* hexagonal ordered Si0.5Sn0.5 (space group P63mc): WC energy relative to the P3m1 structure 31.76 meV/atom